Simulation summary

AlB2-type CrB<sub>2</sub> (space group P6/mmm, hexagonal), j: 0.53, double counting: fixed, bands: r2scan, kelvin: 600 by r2SCAN+DMFT at 600 K with J = 0.53 eV and a fixed double counting, paramagnetic → E<sub>g</sub> (DMFT, paramagnetic) 0.0 eV, largest screened local moment along one axis from paramagnetic DMFT 0.72 μ_B, max. local √⟨m_z²⟩ (DMFT) 1.95 μ_B; vs lab value: CrB2 (P6/mmm): band gap 0 eV (a metal, no gap)